r2SCAN run on NiAs-type PtPb(20-21) surface finished: surface energy = 0.85 J/m^2